As2 Au2 Ca1 K1 in P-3m1, #164 by r²SCAN => crystal density 6.87 g cm⁻³, ΔE vs. competing phases 8 meV per atom, cohesive energy 3.33 eV per atom, density of states at the Fermi energy 0.25 per eV per atom
tetragonal Fe₂B in I4/mcm, #140 by revTPSS => crystal density 7.76 g cm⁻³, density of states at the Fermi energy 0.65 per eV per atom; vs experimental value: density = 7.43 g/cm³
NdThGeTaO8 in I-4, (001) surface, against: SiC by r²SCAN (remark: 4f levels left out) => VBM depth below vacuum (semi-local functional) 7.34 eV, χ (semilocal DFT) 2.61 eV
full-Heusler ScCo₂Si, copper dissolved at low concentration by r²SCAN => Cu solution enthalpy 0.61 eV, Cu dissolution enthalpy under solute-saturated conditions 0.70 eV, Cu solute misfit volume ΔV 0.1 Å^3, change in heat of solution ΔH_sol on going from the elemental reference to saturation 0.09 eV
As1 Cu1 Ra4 S3 (11-20) in P6₃/mmc, #194 by r²SCAN => surface energy 0.6 J/m²
YHfZrO5Cl in P21/c by r2SCAN+rVV10 => bulk elastic modulus 85 GPa
Ca7 Nb2 O12 (100) in P2/c, #13 by r²SCAN => E_vac − E_VBM 4.9 eV
ordered Cd₀.₅Zn₀.₅O in P4₁2₁2, #92 by HSE06 => calculated energy gap 1.6 eV
EuIn2Ga8HfF36 in C2 by r²SCAN => bulk elastic modulus 26 GPa
Cd1 Cu1 Na1 Se4 Si1 in I-4, #82 by HSE06 => calculated energy gap 2.1 eV
Cs2 F2 O11 Sr3 Ti4 in Amm2, #38 by r2SCAN+rVV10 => shear modulus μ 40 GPa, elastic modulus 102 GPa
Au1 La1 Rh1 Si1 in Cmcm, #63 by PBEsol => ΔHf -1.0 eV per atom
Ga1 Na1 O3 Sr1 in Cc, #9 by r²SCAN => cell volume per atom 16 A^3/atom
L12 Hf₃Al (221) by r²SCAN => vacuum work function 3.9 eV
Ag2MgGeO4 in Pc by r²SCAN => magnetic moment per atom 0.0 μB per atom
Ag5 Al1 Te4 in P1, #1 by HSE06 => calculated minimum direct band gap 0.90 eV